DFT results

TaW2 in Fmmm; SevenNet-l3i5 (machine-learned potential); E_f: -0.10 eV atom⁻¹
monoclinic ordered Pt2Ge0.5Si0.5 in C2/m; PBEsol; E_f: -0.57 eV atom⁻¹
L12 Ni3Pd in Pm-3m; PET-OMat-S (machine-learned potential); E_f: 0.03 eV atom⁻¹
potarite (PdHg) in P4/mmm; PET-OMAD-S (machine-learned potential); E_f: -0.27 eV atom⁻¹ [lab value: formation enthalpy -11.3 kcal/mol]